With HSE06, we obtain for an In dangling bond (backed by two P and one O) with added H near the interface of Al2O3 on In-terminated InP(001) (0.4 Å inside InP from interface 1, the cation-terminated top InP (001) surface capped by Al₂O₃) (remark: one site in one model) a net spin magnetic moment in charge state 0 of 0.00 μB. Calculations on the reaction CCCCC* → CCCC* + C* on Al/Sc-terminated Al3Sc(111) with RPBE//rev-vdW-DF2 (remark: not checked against measurements; an adsorbed atom has sunk below the surface) yield a reaction energy for separately adsorbed reactants and products of 0.14 eV. Calculations on an In atom (bonded to 5 O; 3.29 Å from the defect) at an O vacancy holding one H (charge -1; as H on metal; the missing O was bonded to 2 In, 1 Ga and 1 Zn; nearest metals In at 1.8 Å, In at 1.9 Å, In at 2.7 Å, In at 3.3 Å and Ga at 3.6 Å) in amorphous In-Ga-Zn oxide (In:Ga:Zn = 5:1:3) with r2SCAN (remark: such values missed their lab check, which had only other elements; a learned potential made the glass; it may ionize in a larger cell; metals trap two of the electrons, and in HSE06 such forms are almost never as stable as charge +1) yield a quadrupole coupling constant C_Q of ¹¹⁵In of -207 MHz and an asymmetry ηQ of the quadrupole coupling tensor of 0.65. Calculations on H interstitial in amorphous InGaZnO₄ (charge +1, hydroxyl O bonded to Ga at 1.88 Å and Zn at 2.10 and 2.23 Å, next O at 2.3 Å from H) with r2SCAN (remark: a learned potential made the glass; this method's wavenumbers just missed their lab check) yield an O-H stretching frequency in the harmonic approximation of 3614 1/cm, an O–H bond length of 0.973 Å and a q_Bader(H) of 0.60 e. Calculations on an excess In atom in non-crystalline Al₂O₃ (charge +2, Fermi level at the gap centre, ⟨lowest-energy site⟩ averaged over the simulation cells) with PBEsol on r2SCAN geometries (remark: not checked against measurements; a learned potential made the glass) yield a formation energy with μ_In = E(bulk In) of 2.04 eV and an insertion energy relative to an isolated In atom of -0.69 eV. Calculations on (dimethylamino)trimethylsilane adsorbed on clean amorphous Al₂O₃ (cell footprint 1.11 nm²) with optB88-vdW//r2SCAN+rVV10 (remark: not checked against measurements; one patch of a glass that a learned potential made) yield a non-dissociative adsorption energy (negative if bound) of -1.96 eV. With CCSD(T)//ωB97X-D3(BJ), we obtain for the gas-phase oxidative addition of H₂ to CuCl to form CuH₂Cl (remark: the same calculation in ωB97M-V missed its lab check on transition metals' reaction enthalpies; a large T1 diagnostic; a species has a lower, rearranged form; a species is a high-lying triplet, not what would really form) an enthalpy change from reactants to products at 298 K of 267.7 kJ mol⁻¹. With r2SCAN with a full core hole, we obtain for an O atom (neighbours Ga at 1.88 Å (which has 5 O), Zn at 1.92 Å (4 O), In at 2.10 Å (5 O)) in amorphous InGaZnO_x (In/Ga/Zn molar ratio 1/1/2) (pristine structure from quench run 1, 1 eV line broadening, absolute energy scale set by the measured peak of ZnO) (remark: not checked against measurements; a learned potential made the glass) an O K-edge XAS peak cross-section (1st of 4 peaks) of 0.93 Mb, a maximum cross-section σ_max of O K-edge absorption peak 2 of 4 of 0.68 Mb, a photoabsorption cross-section σ at the 3rd of 4 O K-edge peaks of 0.82 Mb and an oxygen K-edge X-ray absorption cross section at peak 4 of 4 of 0.59 Mb. Calculations on the gas-phase reaction In(NEtMe)3 → In(NEtMe)2 + NEtMe with a collision-limit estimate on PBE0-D3(BJ) (remark: not checked against measurements) yield an upper bound on log10(k∞/s⁻¹) at 200 °C of -2.5, an upper bound on log10(k∞/s⁻¹) at 300 °C of 1.5 and an upper bound on log10(k∞/s⁻¹) at 400 °C of 4.3. With scalar-relativistic Hartree-Fock, we obtain for a single gas-phase pair of neutral S atoms (spin treatment: unrestricted, state: lowest found) (remark: unlike r2SCAN's) a twice the total spin projection (2S_z) at 0.15 Å of 2, a twice the total spin projection (2S_z) at 0.4 Å of 2, a twice the total spin projection (2S_z) at 0.45 Å of 2, a twice the total spin projection (2S_z) at 0.5 Å of 2, a twice the total spin projection (2S_z) at 0.6 Å of 2 and a twice the total spin projection (2S_z) at 0.7 Å of 2. Calculations on wurtzite AlN:Be (18.8% of cation sites) with compensating N vacancies (6.25% of N sites) (zero stress, one Al₃₉Be₉N₄₅ special quasirandom structure (SQS), single-domain) with LDA (remark: the same calculation in r2SCAN+rVV10 missed its lab check) yield a piezoelectric charge coefficient (d33) of 6.8 pm/V, a piezoelectric charge coefficient (d31) of -2.8 pm/V, a piezoelectric charge coefficient (d15) of -2.9 pm/V and an effective piezoelectric coefficient d33,f of a clamped film along c of 4.87 pm/V. With HSE06-D3(BJ) on r2SCAN+rVV10 geometries, we obtain for an isolated Se atom on a suspended pristine bilayer of hexagonal SiO₂ (remark: r2SCAN+rVV10 missed the one such barrier measured; partly strain, at r2SCAN+rVV10's lattice constant) a transition-state energy for permeation relative to the free atom of 0.94 eV. Calculations on a surface Pt atom (bonded to 9 Pt, and to Mo of the adsorbate; level with the adsorbate-free surface's top heavy atom) beside the adsorbed product of the step MoO2Cl2 → MoOCl2* + O* on bare (111)-oriented platinum surface (θ = 0.94 nm⁻²) with r2SCAN ΔSCF on r2SCAN+rVV10 geometries (remark: its lab check passed, but had no case like this; the program warned about the relaxation's electronic state; the product may have lower forms) yield a BE(Pt 4f7/2) relative to the Fermi edge with single-line experimental calibration of 70.84 eV, a ΔBE(Pt 4f7/2) vs. the substrate peak of -0.22 eV, an initial-state contribution to the substrate-referenced platinum 4f7/2 binding-energy shift of -0.43 eV and a ΔBE_final(Pt 4f7/2) vs. substrate peak of 0.21 eV. Calculations on Si–Si bond cleavage in SiH(SiH₃)(OH)-SiH₃ (a cluster model of silicon) via acid hydrolysis with aqueous H₃O⁺ (1 M etchant, 3 more waters treated explicitly, associative channel) with r2SCAN-D4/SMD//B3LYP-D4 (remark: this method missed its lab check; a structure keeps a stray imaginary mode; probably too high, as the hydronium must stay beside the bond) yield a G_rel of the intermediate (adduct, 25 °C, separated reactants as reference) of 52.2 kJ mol⁻¹. With scalar-relativistic PBE0, we obtain for a pair of neutral Li and Pd atoms in vacuum (lowest state found, referenced to the free atoms) (remark: not checked against measurements) an interaction energy ΔE_int at 0.35 Å of 818.4 eV, an interaction energy ΔE_int at 0.4 Å of 572.9 eV, an interaction energy ΔE_int at 0.45 Å of 410.1 eV, an interaction energy ΔE_int at 0.5 Å of 300.2 eV, an interaction energy ΔE_int at 0.6 Å of 170.6 eV and an interaction energy ΔE_int at 0.7 Å of 102.1 eV. With PBEsol, we obtain for a substitutional Cu impurity in Au (gold) (remark: this method missed its lab check) a hydrostatic strain-induced shift in formation energy at ΔV/V = -1.5% of -81 meV, a hydrostatic strain-induced shift in formation energy at ΔV/V = +1.5% of 75 meV, a change in defect formation energy at -2% biaxial strain in the (111) plane of -82 meV, a change in defect formation energy at +2% biaxial strain in the (111) plane of 49 meV, a strain-induced shift in formation energy, uniaxial stress along [100], ε = -1% of -4 meV and a strain-induced shift in formation energy, uniaxial stress along [100], ε = +1% of 3 meV. Calculations on the aqueous cleavage of the Ge-O bond of Ge(OH)3-OGe(OH)3 (a cluster model of GeO2) by F⁻ (3 further explicit waters, etchant at 1 mol/L, an alternative to the lowest path found, associative path) with ωB97M-V/SMD//B3LYP-D4 (remark: this method missed its lab check) yield a Gibbs free energy of activation ΔG‡ at 25 °C for the greatest climb from the reactants or any previously reached minimum of 67.2 kJ mol⁻¹. Calculations on the unimolecular gas-phase decomposition of AsH₂(OH) to AsH₂ + OH with B2GP-PLYP-D3(BJ)//ωB97X-D3(BJ) (remark: not checked against measurements) yield a bond cleavage energy at 0 K of 3.23 eV. With ωB97X-D3(BJ), we obtain for the reactant complex of the gas-phase reaction Zr(N(CH3)2)4 + cyclo[OSiH2OSiH2] → Zr(OSiH2OSiH2N(CH3)2)(N(CH3)2)3 (singlet; second reactant: a molecular model of a siloxane ring of two Si; surface modeled: silica) a ΔS(298 K, 1 bar) relative to separated reactants of -197.8 J/(mol K), an internuclear distance R(Zr–Si) of the additional bond between the two reactant fragments of 3.01 Å, a Zr-Si Mayer bond order (extra bond between the reactants) of 0.18, an internuclear distance R(Zr–H) of the additional bond between the two reactant fragments of 2.19 Å, a Zr-H Mayer bond order (extra bond between the reactants) of 0.24 and a sum of Hirshfeld charges on the atoms of the first reactant of 0.25 e. Calculations on the gas-phase dissociation SiMe3(NEt2) → SiMe3 + NEt2 with ωB97M-V//ωB97X-D3(BJ) (remark: not checked against measurements) yield a bond cleavage energy at 0 K of 4.11 eV. With HSE06 ΔSCF on r2SCAN+rVV10 geometries, we obtain for a surface O atom (bonded to H and 2 Hf, and to Hf of the adsorbate; donating an H bond to O; 0.9 Å below the adsorbate-free surface's top heavy atom) beside the adsorbed product of the step N-H* + HfCl4 → N-HfCl3* + HCl on monoclinic HfO₂(001) after amination, with bridge-bonded NH₂ at 3.8 nm⁻² and bridge-bonded OH at 3.8 nm⁻² (θ = 0.95 nm⁻²) (remark: its lab check passed, but had no case like this; the surface is metastable, as it has a lower form; the product may have lower forms) an O 1s BE (vs. E_vac of the adsorbate-free surface, one-point calibration to experiment) of 536.43 eV and a ΔBE(O 1s) vs. the substrate peak of 1.74 eV. With r2SCAN ΔSCF on HSE06 geometries, we obtain for an N atom (bonded to 3 Si at 1.73 to 1.76 Å; 3.7 Å from the defect's centre; 0.3 Å into the amorphous SiO2 from the interface) at a regular Si-Si bond with added 2 F (charge 0; 1.3 Å into the Si from the interface) in a stack of nitrided SiO₂ film on the Si(001) substrate (remark: atoms' shifts narrowly missed their lab check; one small model of the interface) a N 1s BE (vs. Si VBM, calibrated to one measured peak) of 397.51 eV. With r2SCAN+rVV10, we obtain for a free-standing (201) film of 8 cation layers cut from antipolar orthorhombic (Pbca) Hf0.5Zr0.5O2 (indexed on a 10.0 × 5.2 × 5.1 Å cell, Hf and Zr in alternate planes, bare) (remark: not checked against measurements; the k-mesh can miss a band edge) an ionisation energy (mean of both faces) of 6.12 eV, an electron affinity E_vac − EC (avg. of both sides) of 2.02 eV and a theoretical E_gap (counting any surface states) of 4.09 eV. Calculations on the band of the Si-O stretch of O bonded to Hf and Si (mixed with the motion of the slab's own bonds; one mode per cell) at the reacting site after the step O-H* + Hf(MeCp)2Me(OMe) → O-Hf(MeCp)2(OMe)* + CH4 on α-cristobalite SiO₂(101) with a single-silanol density of 4.9 nm⁻² (cell covering 1.6 square nanometres) with r2SCAN+rVV10 (remark: the product may have lower forms) yield a mean bond length ⟨r⟩ of the stretching bonds of 1.596 Å, a k∥ (Cartesian, interatomic, along the bond) of 28.7 eV/Å² and a proportion of the band due to the named motion of 43 %.